Computed values

Calculations on the band of the rock of CH3 bonded to Si (mixed with the antisymmetric Si-C stretch of CH3 bonded to Si; bend of OH bonded to two Hf; the 2nd highest in wavenumber of 3 such; 2 modes per cell) at the reacting site after the step O-H* + SiMe3(NMe2) → O-SiMe3* + HNMe2 on a-HfO2 (6.7 OH/nm²) (slab model with a cell area of 1.2 nm²) with rev-vdW-DF2 (remark: such values missed their lab check in r2SCAN+rVV10; one small patch, and a learned potential made the glass; the product may have lower forms) yield a harmonic wavenumber (intensity-weighted mean) of 728 cm-1.
With rev-vdW-DF2, we obtain for SiH3N(CH3)2(ads) → N(CH3)2(ads) + SiH3(ads) on Si-terminated WSi2(112) (tetragonal phase) precovered with 9.6×10¹⁴ CO per cm² (periodic surface cell of 1.24 square nanometres) (remark: this method missed its lab check on clean surfaces' barriers; the surface itself rearranges; the layer rearranges into a lower form than its reference; an adsorbed state may be short-lived; the layer has a lower arrangement that the search missed; counts from the reactant's rearranged layer; the top may be too high, as its layer is in a higher form than the reactant's; the search may have missed a lower arrangement of the layer; may include a further rebuilding of the surface; the layer is metastable) an activation barrier from the adsorbed reactant of 1.27 eV.
With PBEsol on HSE06 geometries, we obtain for Mo on Zn's site in wurtzite ZnO in P63mc (charge +2, spin 1, about C3v symmetry, nucleus: Zn with 4 O at 1.96 to 2.03 Å, 3.45 Å from the atom with the most spin, mean of 3 alike) a quadrupole coupling eQVzz/h of ⁶⁷Zn of 7.70 MHz and a net spin on the atom (in its Voronoi cell) of 0.008 electrons.
With r2SCAN meta-GGA, we obtain for a defect pair of a W substitutional on Hf and an Y substitutional on Zr (WHf–YZr) in ordered Hf0.5Zr0.5O2 in #7 (polar orthorhombic phase, Hf and Zr in alternate (001) planes, charge +1, atom: Y with 8 O at 2.21 to 3.00 Å, part of the defect) a Bader charge of Y (ground state) of 2.25 e.
With PBEsol on HSE06 geometries, we obtain for a defect pair of a F substitutional on O and an In substitutional on Sn (FO–InSn) in rutile tin dioxide in #136 (charge +1, spin 1/2, about Cs symmetry, nucleus: O with 2 Sn at 2.17 to 2.18 Å and 1 In at 2.29 Å, with the most spin) an isotropic ¹⁷O hyperfine coupling a of -16.5 MHz, an axial ¹⁷O hyperfine coupling b (A∥ = a + 2b) of -61.9 MHz, a quadrupole coupling eQVzz/h of ¹⁷O of -2.52 MHz and a net spin on the atom (in its Voronoi cell) of 0.436 electrons.
With HSE06-D3(BJ)//r2SCAN+rVV10, we obtain for the reaction SiH3CH3(g) → SiH2CH3* + H* (dissociative adsorption) at the two atoms of one dimer (bare Ge and bare Ge) on biaxially strained (−1.5%) clean Ge(001)-(2×1) (2.48 nm² simulation cell) (remark: r2SCAN+rVV10 missed its lab check on barriers) an activation barrier (from the adsorbed state) of 0.73 eV, a transition-state energy (relative to the separated reactants) of 0.11 eV, a reverse barrier of 1.79 eV and an overall barrier (largest rise from any state to a later one) of 0.73 eV.
With r2SCAN on r2SCAN+rVV10 geometries, we obtain for the adsorbed product of the step O-H* + Ta(NMe2)5 → O-Ta(NMe2)4* + HNMe2 on hydroxylated anatase TiO2(001), with 4.7 terminal OH per nm² (coverage 0.78 per nm²) (remark: the real surface's full reconstruction is left out; the product may have lower forms) a shift of the vacuum level by the adsorbate (relative to the adsorbate-free surface) of -1.33 eV.
With r2SCAN+rVV10 on rev-vdW-DF2 geometries, we obtain for an ordered monolayer of the aminosilane C10H16F9NSi (O-H* + R-SiMe2(NMe2) → O-SiMe2R* + HNMe2, R = 1H,1H,2H,2H-perfluorohexyl) on α-SiO2(0001) (quartz) bearing 9.7 geminal Si-OH groups per nm² (packing density 2.44 molecules/nm², 2 per supercell) (remark: this kind of calculation missed its lab check; such changes were mostly too negative) a change in work function on coating (the step in the vacuum level, with no band bending) of -0.01 eV.
With r2SCAN-D4//ωB97X-D3(BJ), we obtain for the gas-phase dissociative ionization e⁻ + Ti(MeCp)H3 → TiH3 + MeCp⁺ + 2 e⁻ (remark: not checked against measurements; a ground state's spin is unsure) a thermochemical threshold energy at 0 K of 11.80 eV.
With RPBE-D3//r2SCAN+rVV10, we obtain for CoCp(CO)2 adsorbed on a free monolayer of MoS2, with one top S in 16 missing (adsorbed as the whole molecule, 0.72 per square nanometre) (remark: not checked against measurements; at best metastable, as a reacted form is lower in r2SCAN+rVV10) an adsorption energy (negative if bound) of -0.65 eV.
With optB88-vdW//rev-vdW-DF2, we obtain for the reaction Al(acac)Cl2* → AlCl2* + acac* on Al/Cu-terminated η2-CuAl(001) (axes b < c < a) (acac: acetylacetonate) (remark: the same calculation in rev-vdW-DF2 missed its lab check; the saddle has no imaginary mode on a rigid slab; the barrier may be too low, as DFT didn't follow the whole path) an activation barrier from the adsorbed reactant of 1.56 eV and an energy of the transition state relative to the gas-phase reactant of -1.04 eV.
Calculations on the (100) facet of cubic tantalum nitride in #225 (15.4 Å slab model cleaved along a stepped path, 3.11 Å by 6.22 Å cell, N atom 0.04 Å deeper than the atom nearest the vacuum on one side) with r2SCAN meta-GGA (remark: in r2SCAN the structure is unstable, or nearly so, even before it's strained; may depend on the slab's thickness; r2SCAN probably overstates the clean faces' magnetism; the clean faces are a reconstruction, which may need heat to form; the slab has begun to turn into another phase) yield a Bader charge of -1.77 e and a shortest N-Ta distance of 2.213 Å.
Calculations on an O atom (neighbours Ga at 1.87 Å (which has 4 O), Zn at 2.13 Å (5 O), Ga at 2.19 Å (5 O), In at 2.26 Å (6 O); 2.6 Å from the defect) at an O vacancy (charge +2; the missing O was bonded to 1 In and 2 Ga; nearest metals In at 2.2 Å, Ga at 2.4 Å, Ga at 2.8 Å, Ga at 2.9 Å and Zn at 3.0 Å) in non-crystalline In–Ga–Zn oxide with [In]:[Ga]:[Zn] = 1:3:2 with r2SCAN ΔSCF (remark: not checked against measurements; a learned potential made the glass; without the cell's charged background, about 0.2 eV higher per unit of positive charge) yield a core-level O 1s binding-energy shift (relative to its element's mean in the defect-free film) of 0.15 eV.
Calculations on Ga replacing As near the interface between a HfO2 overlayer and GaAs(110) (at 1.1 Å into GaAs off interface 1, the GaAs (110) upper face bordering HfO2, with bonds to 3 Ga and 1 Hf) with HSE06 hybrid DFT (remark: one site in one model; one charge is only metastable; this method missed its lab check) yield a transition level above valence band of amorphous HfO2 (+1/0) of 3.27 eV and a transition level below conduction band of amorphous HfO2 (+1/0) of 2.28 eV.
Calculations on a Sb substitutional on C (SbC) in trigonal tantalum hemicarbide in #164 with RPBE on r2SCAN geometries (remark: not checked against measurements) yield a solution energy (against bulk Sb and diamond) of 8.72 eV.
With HSE06 hybrid DFT, we obtain for a defect pair of a Mg substitutional on B and a N vacancy defect (MgB–VN) in cubic boron nitride (ground-state configuration in each charge state) (remark: not checked against measurements) a lowest principal value of the elastic dipole (positive if it expands the crystal) (charge -1, Fermi level at the valence band top) of 9.0 eV, a middle principal value of the elastic dipole (positive if it expands the crystal) (charge -1, Fermi level at the valence band top) of 9.0 eV and a highest principal value of the elastic dipole (positive if it expands the crystal) (charge -1, Fermi level at the valence band top) of 28.3 eV.